Simulation summary

With HSEsol, we obtain for the (10-10) surface of Cu11Al in P-62m (thickness t = 11.4 Å) (remark: doubtful: it includes the strain energy of another functional's geometry) a surface formation energy of 1.80 J/m^2. Calculations on the (0 1 0) surface of Pd2InSb in P2_1/c (thickness t = 9.4 Å) with DFT-LDA (remark: doubtful: it includes the strain energy of another functional's geometry) yield a surface formation energy of 1.25 J/m^2. With PET-OMat-S (machine-learned potential), we obtain for a neutral tungsten vacancy (V_W) (site 3 of 4) in TaW2N3 in P3m1 (48-atom supercell, elemental reference states) a ΔE_f of 1.20 eV. Calculations on ZrSnS2Se2 in Pmn2_1 with r²SCAN+D3(BJ) (remark: doubtful: it includes the strain energy of another functional's geometry) yield an E_f of -1.06 eV per atom. With SCAN+rVV10, we obtain for substitutional niobium on the molybdenum site (Nb_Mo) (site 1 of 2) in α-NiMoO4 in C2/m (1 in every 4 substituted) a net spin magnetization integrated over the cell of 7 μ_B and a largest local magnetic moment (spin contribution) of 1.639 μ_B. Calculations on SnSi4CGe4 in P1 with r2SCAN meta-GGA yield a mean nearest-neighbor distance d_NN(Sn) of 2.273 angstrom. Calculations on the (1 0 1) surface of Hf5AlPb2 in I4/mcm (thickness t = 12.3 Å) with HSE03 yield a work function of 3.70 eV. Calculations on the (0 0 1) surface of Ca3Mg2In2 in Immm (thickness t = 10.5 Å) with BLYP yield a surface formation energy of 0.53 J/m^2. With DFT (PBEsol), we obtain for neutral antisite platinum on the manganese sublattice (Pt_Mn) (next to 4 Mn, 6 Ni and 2 Pt) in Mn3Fe3Pt2Ni4 in P2/m (36-atom supercell, elemental reference states) a ΔE_f of -0.64 eV. With MN15-L, we obtain for CdSnS2 in P4/mmm a N(E) within ~0.4 eV of E_F of 0.135 states/eV per atom. With r2SCAN meta-GGA, we obtain for the (001) surface of MgTiO3 in P-1 (10.1 Å film) a surface formation energy of 0.71 J/m^2. Calculations on substitutional ruthenium on the aluminum site (Ru_Al) in PdAl2 in Fm-3m (1 in every 32 substituted) with DFT-LDA (remark: doubtful) yield a N(E) within ~0.4 eV of E_F of 0.404 states/eV per atom. Calculations on HfV8Mo2W in P3m1 with r2SCAN meta-GGA yield an atomic volume of 14.6 Å³ per atom. Calculations on the (1 1 0) surface of RuFeRhGa in F-43m (thickness t = 6.3 Å) with WC yield a computed bandgap energy of 0.00 eV. Calculations on InAlSe3 in R3m with PET-OMAD-S+D3(BJ) (machine-learned potential) yield a lowest optical-branch frequency at the BZ center (negative for an imaginary mode) of 43.12 cm⁻¹. Calculations on the (0 1 0) surface of AuCu4 in Immm (thickness t = 5.3 Å) with r2SCAN meta-GGA yield a N(E) within ~0.2 eV of E_F of 0.287 states/eV per atom. Calculations on a nanosheet of SiAs2 with r2SCAN meta-GGA yield an ionization potential of 5.59 eV. With SOGGA, we obtain for the (11-20) surface of Ba2NiCu in R3m (6.4 Å film) a work function of 2.45 eV. With HSE06 hybrid DFT, we obtain for CaLaAgSi3 in Fmmm a N(E) within ~0.4 eV of E_F of 0.310 states/eV per atom. With r2SCAN meta-GGA, we obtain for SrBiO2Cl in P2_1/m an atomic volume of 22.0 Å³ per atom. With DFT-LDA, we obtain for a sheet of PbZnO2 in P4mm (1 layer) an energy of cleavage of 0.21 J/m^2. With rev-vdW-DF2, we obtain for a neutral oxygen vacancy (V_O) (next to 1 Ge and 2 Hf) in Hf2SnGeO8 in P2/m (24-atom supercell, elemental reference states) (remark: doubtful: it includes the strain energy of another functional's geometry) a ΔE_f of 5.13 eV. Calculations on TiRh5Zn2 in I4/mmm with HSE12 yield a computed bandgap energy of 0.00 eV. Calculations on neutral antisite rhodium on the yttrium sublattice (Rh_Y) (site 1 of 2) in MgY3Ir2RhZn2 in Amm2 (36-atom supercell, elemental reference states) with HSE06 hybrid DFT (remark: doubtful: it includes the strain energy of another functional's geometry) yield a ΔE_f of 2.52 eV.